Simulation summary

Calculations on a La5SiTe4(001) slab (I4/m, no. 87) (12.7 Å thick) with DFT (r2SCAN) yield a workfunction of 2.80 eV.
Calculations on K2NaInI4 (P2/m, no. 10) with TASK yield a theoretical largest gap near EF of 4.365 eV and a theoretical E_gap (HOMO-LUMO) of 4.365 eV.
Calculations on Y6Ag4AlGa (C2/m, no. 12) with PET-OMAD-S (machine-learned potential) yield a Hill shear modulus of 27.71 GPa, a Young's modulus (Voigt–Reuss–Hill average) of 73.16 GPa, a highest zone-center phonon frequency of the computed cell of 235.1 cm-1, an energy relative to the composition-weighted average of Y3Ag2Al and Y3Ag2Ga in their P-3m1 forms of -0.719 meV/atom, a VRH Poisson's ratio of 0.320 and a polycrystalline longitudinal sound velocity of 4.036 km s⁻¹.
Calculations on Y_Ca in Ca2CuO3 (Immm, no. 71) (10% Y substitution) with MS0 yield a near-Fermi-level density of states (DOS, window half-width ≈ 0.4 eV) of 0.174 states/eV per atom.
Calculations on a neutral Co vacancy in TiCoSn (P63/mmc) (36-atom cell) with mBEEF yield a near-Fermi-level density of states (DOS, window half-width ≈ 0.4 eV) of 0.827 states/eV per atom.
With SCAN+rVV10, we obtain for Sn_In (site 1 of 5) in In5AlAs2Sb4 (Pm, no. 6) (1 of 10 replaced) (remark: doubtful: it includes the strain energy of another functional's geometry) an energy of substitution of 0.83 eV.
Calculations on Ag_Rh in SrRhAl4Si2 (P4/mmm, no. 123) (12.5% Ag substitution) with hybrid DFT (HSE06) yield a near-Fermi-level density of states (DOS, window half-width ≈ 0.4 eV) of 0.195 states/eV per atom.
With DFT (r2SCAN), we obtain for Hf6Co4Cu5Au (Amm2, no. 38) a Cu–neighbour distance averaged over the 12 closest atoms of 2.851 angstrom.
Calculations on v_Pt[0] (site 1 of 4) in MoPt9Cu2 (P4/mmm, no. 123) (supercell size: 48 atoms) with DFT (r2SCAN) yield a near-Fermi-level density of states (DOS, window half-width ≈ 0.4 eV) of 0.924 states/eV per atom.
Calculations on a slab model of the (100) surface of TaSiP (about 8 Å thick, orientation given in the ordered crystal's axes, with tungsten in place of the outermost tantalum) with DFT (r2SCAN) yield a near-Fermi-level density of states (DOS, window half-width ≈ 0.2 eV) of 0.216 states/eV per atom.
With hybrid DFT (HSE06), we obtain for a neutral Mn-on-Zn antisite in ZrMnZn4 (F-43m) (24-atom cell) a near-Fermi-level density of states (DOS, window half-width ≈ 0.4 eV) of 0.411 states/eV per atom, a spin polarisation of the electronic states near the Fermi level of -57.05 %, a total magnetic moment per cell of 9.476 μ_B and a largest local magnetic moment (spin contribution) of 4.029 μ_B.
With DFT (r2SCAN), we obtain for Sc_Y (6-fold site) in Y7RuI12 (R-3, no. 148) (1 of 14 replaced) an energy of substitution of 0.44 eV.